At the r²SCAN level, Be3Cr3C (Fd-3m, No. 227) shows a K_0 of 161 GPa.

At the r²SCAN level, ZnGeO2 (Pca21) shows a ΔE_f of -1.45 eV per atom.

At the HSE level, AlLiB4C4 (P6_3mc, No. 186) shows a theoretical band-gap energy of 1.47 eV.

According to PET-MAD, harmonic, on a structure that the potential relaxed and DFT didn't, Cu4Ti3Ca3 (Pmmn, No. 59) has a lowest Γ-point optical phonon frequency from a machine-learned potential (negative if imaginary) of 7 cm-1, a MLIP highest zone-center phonon frequency without the non-analytical correction of 289 cm-1, a lowest phonon frequency at cell-doubling wavevectors from a machine-learning potential (negative if imaginary) of 4 cm-1, a most negative phonon frequency (MLIP, 0 if no imaginary modes) of 0 cm-1, a maximum phonon frequency (machine-learning potential) of 289 cm-1 and an average phonon frequency from a machine-learning interatomic potential of 150 cm-1.

According to r²SCAN, Mo2Hf4La (P4/nmm, No. 129) (remark: the magnetic order is undecided) has a maximum local magnetic moment of 0.38 Bohr magnetons, a magnetisation μ_0M of 0.05 T, a magnitude of the spin polarization at the Fermi level of 7 % and a ferromagnetic stabilization energy relative to the lowest competing magnetic order of 0.0 meV per magnetic atom.

At the r²SCAN level, TiSi3 (I4/mmm) shows a ρ of 3.98 g/cm³, an energy relative to the most stable decomposition products of 371 meV per atom, an atomization energy per atom of 4.71 eV per atom and a Fermi-level density of states of 0.49 per eV per atom.

According to r²SCAN, AlAgSr (P-6m2, No. 187) has a total magnetic moment per atom of 0.00 μB/atom.

At the r2SCAN+U level, RhFeO3 (R-3, No. 148) shows a cell volume per atom of 10.4 Å3/atom.